Computed values

Q: What does r2SCAN+rVV10 give for Rb2S3 (space group Cmc21)?
A: The effective mass of electrons along the crystallographic a axis is 0.33 mₑ, the electron effective mass me* along the c direction is 0.69 mₑ and the me*[010] is 3.7 mₑ.

Q: What does r2SCAN+rVV10 give for C12H11CdCl2N5O3 (space group P-1)?
A: The electron effective mass m* along a direction tilted 20° from the reciprocal axis b* is 13 mₑ, the effective mass of conduction electrons along a direction inclined 29° to the reciprocal lattice vector a* is 37 mₑ and the electron m* at 11° relative to [101] is 45 mₑ.

Task: estimate the r2SCAN result for Ag3RhF6 (silver rhodium fluoride) (space group Fmmm).
Answer: me*[010] 0.45 mₑ, electron effective mass me* along the c direction 0.71 mₑ and effective mass of electrons along the crystallographic a axis 0.82 mₑ

Task: estimate the r2SCAN+U result for Ba2CaCuMn2F14 (space group C2/c).
Answer: me*[010] 28 mₑ and conduction-band effective mass along the [101] axis 38 mₑ

Task: estimate the r2SCAN result for K2N2O5Rb2 (space group Immm).
Answer: effective mass of electrons along the crystallographic a axis 2.9 mₑ and me*[010] 2.9 mₑ

Q: What does r2SCAN give for Rb2Pd3PtO6 (rubidium palladium platinum oxide) (space group R-3m)?
A: The conduction-band effective mass parallel to the ab plane is 4.4 mₑ and the electron effective mass me* along the c direction is 7.6 mₑ.

Task: estimate the r2SCAN+U result for ZrV2O6 (zirconium vanadium oxide) (space group Cm).
Answer: effective electron mass at 8° to the c direction 2.8 mₑ, me*[010] 4.7 mₑ and effective mass of conduction electrons along a direction inclined 8° to the reciprocal lattice vector a* 6.1 mₑ

Q: What does r2SCAN+U give for hexagonal F6MnRb2?
A: The conduction-band effective mass parallel to the ab plane is 9.3 mₑ.